Relaxed structures from a DFT study of Nb on Ta's site at the 1/2⟨111⟩ edge dislocation in Ta (Im-3m)

They can include metastable forms and reference structures, such as a clean host or a free molecule. Learned potentials proposed many of the starting structures, and made any amorphous part.

The defect in the perfect supercell (NbTa215), relaxed in PBEsol with the first 40 atoms held:
216
Lattice="22.7373 0 0 11.3687 20.8855 4.0194 0 0 8.0389" pbc="T T T"
Ta 14.211 0 0
Ta 15.158 0 2.68
Ta 15.158 9.283 2.68
Ta 9.474 13.924 2.68
Ta 12.316 13.924 2.68
Ta 15.158 13.924 2.68
Ta 18 13.924 2.68
Ta 14.211 2.321 4.019
Ta 14.211 6.962 4.019
Ta 14.211 11.603 4.019
Ta 22.737 16.244 4.019
Ta 25.58 16.244 4.019
Ta 28.422 16.244 4.019
Ta 13.263 0 5.359
Ta 13.263 9.283 5.359
Ta 10.421 13.924 5.359
Ta 13.263 13.924 5.359
Ta 16.106 13.924 5.359
Ta 18.948 13.924 5.359
Ta 24.632 18.565 5.359
Ta 27.474 18.565 5.359
Ta 12.316 11.603 6.699
Ta 15.158 11.603 6.699
Ta 20.843 16.244 6.699
Ta 23.685 16.244 6.699
Ta 26.527 16.244 6.699
Ta 29.369 16.244 6.699
Ta 14.211 9.283 8.039
Ta 11.369 13.924 8.039
Ta 14.211 13.924 8.039
Ta 17.053 13.924 8.039
Ta 25.58 18.565 8.039
Ta 13.263 11.603 9.379
Ta 16.106 11.603 9.379
Ta 21.79 16.244 9.379
Ta 24.632 16.244 9.379
Ta 27.474 16.244 9.379
Ta 30.316 16.244 9.379
Ta 23.685 18.565 10.719
Ta 26.527 18.565 10.719
Ta 0 -0.002 0.001
Ta 8.526 0 0
Ta 11.369 0 0
Ta 17.053 0 0
Ta 19.895 0 0
Ta 1.897 2.328 1.336
Ta 4.745 2.311 1.345
Ta 7.581 2.321 1.339
Ta 10.422 2.32 1.339
Ta 13.264 2.321 1.339
Ta 16.106 2.321 1.34
Ta 18.949 2.321 1.34
Ta 21.792 2.321 1.339
Ta 4.745 6.971 1.345
Ta 10.421 6.962 1.339
Ta 13.264 6.962 1.339
Ta 16.106 6.962 1.34
Ta 18.948 6.961 1.34
Ta 21.792 6.961 1.339
Ta 0.948 0.003 2.678
Ta 3.788 -0.001 2.681
Ta 6.632 0 2.679
Ta 9.474 -0.001 2.68
Ta 12.316 0 2.679
Ta 18 0 2.679
Ta 20.842 0 2.679
Ta 3.786 4.641 2.669
Ta 6.629 4.641 2.676
Ta 9.473 4.641 2.678
Ta 12.315 4.641 2.679
Ta 15.158 4.641 2.679
Ta 18 4.641 2.68
Ta 20.841 4.641 2.68
Ta 23.678 4.641 2.693
Ta 6.631 9.282 2.679
Ta 9.474 9.283 2.68
Ta 12.316 9.283 2.68
Ta 18 9.283 2.679
Ta 20.843 9.282 2.679
Ta 23.685 9.28 2.678
Ta 26.526 9.283 2.681
Ta 20.842 13.924 2.679
Ta 23.685 13.923 2.68
Ta 26.527 13.923 2.679
Ta 29.369 13.923 2.68
Ta 2.842 2.324 4.019
Ta 5.685 2.32 4.02
Ta 8.526 2.321 4.019
Ta 11.368 2.321 4.019
Ta 17.053 2.321 4.019
Ta 19.895 2.32 4.02
Ta 22.736 2.319 4.019
Ta 5.686 6.963 4.019
Ta 8.526 6.962 4.019
Ta 11.368 6.962 4.019
Ta 17.054 6.962 4.019
Ta 19.895 6.962 4.02
Ta 22.736 6.963 4.018
Ta 25.58 6.958 4.019
Ta 8.526 11.603 4.019
Ta 11.369 11.603 4.019
Ta 17.053 11.603 4.02
Ta 19.896 11.603 4.019
Ta 22.737 11.603 4.019
Ta 25.579 11.602 4.019
Ta 28.422 11.603 4.02
Ta 11.369 16.245 4.019
Ta 14.211 16.245 4.019
Ta 17.053 16.245 4.02
Ta 19.895 16.244 4.019
Ta 31.264 16.244 4.02
Ta 4.744 4.641 5.345
Ta 1.896 -0.001 5.357
Ta 4.736 0.003 5.36
Ta 7.579 0 5.36
Ta 10.421 0 5.359
Ta 16.105 0 5.359
Ta 18.947 0 5.359
Ta 21.79 -0.001 5.359
Ta 7.58 4.641 5.359
Ta 10.421 4.641 5.359
Ta 13.264 4.641 5.359
Ta 16.106 4.641 5.359
Ta 18.948 4.641 5.36
Ta 21.792 4.641 5.362
Ta 24.636 4.641 5.369
Ta 7.579 9.283 5.359
Ta 10.421 9.282 5.359
Ta 16.105 9.283 5.359
Ta 18.947 9.283 5.359
Ta 21.79 9.283 5.359
Ta 24.633 9.283 5.358
Ta 27.473 9.28 5.36
Ta 7.579 13.924 5.359
Ta 21.79 13.924 5.359
Ta 24.633 13.923 5.359
Ta 27.475 13.923 5.359
Ta 10.421 18.565 5.359
Ta 13.264 18.567 5.359
Ta 16.106 18.566 5.36
Ta 18.948 18.564 5.36
Ta 21.79 18.565 5.359
Ta 30.316 18.565 5.359
Ta 3.786 2.328 6.702
Ta 6.629 2.322 6.699
Ta 9.473 2.321 6.699
Ta 12.316 2.321 6.699
Ta 15.158 2.321 6.699
Ta 18 2.321 6.699
Ta 20.84 2.321 6.7
Ta 23.676 2.311 6.694
Ta 3.786 6.953 6.703
Ta 6.629 6.961 6.699
Ta 9.473 6.961 6.699
Ta 12.316 6.962 6.699
Ta 15.158 6.962 6.699
Ta 18 6.962 6.699
Ta 20.84 6.961 6.7
Ta 23.676 6.971 6.693
Ta 6.632 11.603 6.7
Ta 9.474 11.603 6.699
Ta 18 11.603 6.699
Ta 20.842 11.604 6.698
Ta 23.685 11.603 6.699
Ta 26.527 11.601 6.699
Ta 9.474 16.244 6.699
Ta 12.316 16.245 6.699
Ta 15.158 16.245 6.699
Ta 18 16.244 6.7
Ta 2.842 0.003 8.039
Ta 5.684 -0.001 8.038
Nb 2.841 4.641 8.038
Ta 5.676 4.641 8.037
Ta 8.523 4.641 8.038
Ta 11.368 4.641 8.039
Ta 14.211 4.641 8.039
Ta 17.053 4.641 8.039
Ta 19.898 4.641 8.039
Ta 22.746 4.641 8.04
Ta 5.684 9.284 8.037
Ta 8.527 9.283 8.039
Ta 11.369 9.283 8.039
Ta 17.053 9.283 8.039
Ta 19.895 9.283 8.038
Ta 22.737 9.284 8.04
Ta 25.58 9.279 8.038
Ta 8.527 13.924 8.039
Ta 19.895 13.924 8.039
Ta 22.738 13.923 8.039
Ta 25.58 13.923 8.039
Ta 28.421 13.923 8.039
Ta 11.368 18.565 8.038
Ta 14.211 18.566 8.039
Ta 17.053 18.565 8.04
Ta 19.895 18.565 8.039
Ta 22.737 18.565 8.039
Ta 28.421 18.565 8.039
Ta 31.264 18.565 8.039
Ta 7.581 6.962 9.377
Ta 24.635 6.954 9.375
Ta 7.579 11.603 9.379
Ta 10.421 11.603 9.379
Ta 18.948 11.603 9.379
Ta 21.79 11.603 9.378
Ta 24.632 11.601 9.379
Ta 27.474 11.602 9.379
Ta 10.421 16.244 9.378
Ta 13.264 16.245 9.379
Ta 16.105 16.245 9.379
Ta 18.948 16.244 9.379
Ta 12.316 18.565 10.718
Ta 15.158 18.567 10.718
Ta 18 18.565 10.719
Ta 20.843 18.565 10.719
Ta 29.369 18.565 10.719
Ta 32.211 18.564 10.718
